First-principles data

Formula & System & Theory & Remark & Result \\
\hline
As_Si in WSi2(112) (tetragonal phase, Si termination, depth 0.5 Å) & - & RPBE on rescaled rev-vdW-DF2 geometries & the same calculation in rev-vdW-DF2 missed its lab check on pure metals & substitution energy of As for Si (As referenced to gas-phase AsH3 minus 3/2 H2, Si to solid Si) -0.61 eV; impurity segregation energy, E(this site) − E(same site type 4.4 Å deep) -1.06 eV \\
m-hafnium(IV) oxide & rhenium-for-hafnium substitution (Re(Hf)), spin magnetic moments of 3 and 2 μB in charge states -2 and -3, respectively, metastable in charge state -3 & HISS + one-dimensional multiphonon theory with HSE06 coupling & one charge is never the lowest (negative U); the spin is unsure; depends on where the coupling is taken; such values missed their lab check badly, and real capture can be far faster & electron capture cross-section σ_n at 300 K via direct multiphonon emission, defect charge q = -2 before capture 6.4e-22 cm² \\
gas-phase dissociation AlH(CF3)⁺ (rearranged) → AlH + CF3⁺ & - & ωB97M-V//ωB97X-D3(BJ) & not checked against measurements & ΔE_diss(0 K) 4.68 eV \\
SiF3-OSi(OH)3 + NH4⁺/F⁻ (aqueous Si–O cleavage, SiO2 cluster model) & 3 additional explicit water molecules, 1 M preassociated etchant, associative pathway & PBE0-D3(BJ)/SMD//B3LYP-D4 & this method missed its lab check; the change with temperature is unreliable & log10 of the Eyring rate constant per bond (s⁻¹) at 80 °C and 1 M preassociated etchant 6.3 \\